DFT results

According to r²SCAN, GaAl4Sb5(11-20) surface in R3m, No. 160 (6.5 Å film) has a mean distance to the nearest neighbour of 2.658 Å, a distance between the film's outermost nuclei of 4.872 Å and a shortest distance between two atoms of 2.637 Å. At the rev-vdW-DF2 level, an ultrathin sheet of α-germanium(II) selenide in Pnma, No. 62 (1 layer) shows a mean distance to the nearest neighbour of 2.539 Å, a height between the outermost atoms of 2.604 Å, a lattice constant a of 3.958 Å and a lattice constant b of 4.231 Å. At the GGA-PBE level, GeTiO4(100) surface in Cmmm, No. 65 (6.5 Å film) shows a mean distance to the nearest neighbour of 1.844 Å, a distance between the film's outermost nuclei of 5.954 Å and a shortest distance between two atoms of 1.785 Å. According to GGA-PBEsol, a slab cut parallel to the (0001) plane of Gd2O3 (gadolinium sesquioxide) (about 12 Å thick, with S for the outermost O) has a mean distance to the nearest neighbour of 2.438 Å, a height between the outermost atoms of 11.62 Å and a distance from a replaced site to the nearest atom of the rest of the film of 2.579 Å.